According to GLLB-SC, Zn4STe3 (space group P3m1) has a hole mass (harmonic mean over directions) of 0.267 m_e.